S-doped Σ13 (510)[001] symmetric tilt grain boundary of bcc Mo, segregant areal density 1.32 nm^-2 by r²SCAN (remark: this method missed its lab check) → segregation energy from its most stable site in bulk Mo (negative if bound) (most stable site) -2.97 eV